## AcRhH6 in R-3m
r2SCAN with spin–orbit coupling results
magnitude of the valence-band spin splitting: 0.00 meV
valence-band spin-splitting strength αv: 0.00 eV Å
conduction-electron spin splitting: 0.00 meV
spin-splitting parameter α of the conduction band: 0.00 eV Å

## RbNaTeO4 in P63
r2SCAN with spin–orbit coupling results
magnitude of the valence-band spin splitting: 12 meV
valence-band spin-splitting strength αv: 0.12 eV Å
conduction-electron spin splitting: 0.00 meV

## KNaBr2 in R-3m
r2SCAN with spin–orbit coupling results
magnitude of the valence-band spin splitting: 0.00 meV
valence-band spin-splitting strength αv: 0.00 eV Å
conduction-electron spin splitting: 0.00 meV
spin-splitting parameter α of the conduction band: 0.00 eV Å

## C12H7NO3 in P-1
r2SCAN with spin–orbit coupling results
magnitude of the valence-band spin splitting: 0.00 meV
valence-band spin-splitting strength αv: 0.00 eV Å
conduction-electron spin splitting: 0.00 meV
spin-splitting parameter α of the conduction band: 0.00 eV Å

## Rb2Y2SnS6 in C2/m
r2SCAN with spin–orbit coupling results
magnitude of the valence-band spin splitting: 0.00 meV
valence-band spin-splitting strength αv: 0.00 eV Å
conduction-electron spin splitting: 0.00 meV
spin-splitting parameter α of the conduction band: 0.00 eV Å

## CsNaTl2Br8 in I-4
r2SCAN with spin–orbit coupling results
magnitude of the valence-band spin splitting: 0.00 meV
conduction-electron spin splitting: 0.00 meV

## LaScGe2O7 in C2
r2SCAN with spin–orbit coupling results
magnitude of the valence-band spin splitting: 0.00 meV
conduction-electron spin splitting: 0.00 meV

## Ca2Bi2O5 in P2_1/c
r2SCAN with spin–orbit coupling results
magnitude of the valence-band spin splitting: 0.00 meV
valence-band spin-splitting strength αv: 0.00 eV Å
conduction-electron spin splitting: 0.00 meV
spin-splitting parameter α of the conduction band: 0.00 eV Å

## C8H16N2O6S in C2/c
r2SCAN with spin–orbit coupling results
magnitude of the valence-band spin splitting: 0.00 meV
valence-band spin-splitting strength αv: 0.00 eV Å
conduction-electron spin splitting: 0.00 meV
spin-splitting parameter α of the conduction band: 0.00 eV Å

## ScInCl6 in C2
r2SCAN with spin–orbit coupling results
magnitude of the valence-band spin splitting: 2 meV
conduction-electron spin splitting: 0.00 meV

## disodium selenate in Cmcm
r2SCAN with spin–orbit coupling results
magnitude of the valence-band spin splitting: 0.00 meV
valence-band spin-splitting strength αv: 0.00 eV Å
conduction-electron spin splitting: 0.00 meV
spin-splitting parameter α of the conduction band: 0.00 eV Å

## Li2PtCl4 in P4/mmm
r2SCAN with spin–orbit coupling results
magnitude of the valence-band spin splitting: 0.00 meV
valence-band spin-splitting strength αv: 0.00 eV Å
conduction-electron spin splitting: 0.00 meV
spin-splitting parameter α of the conduction band: 0.00 eV Å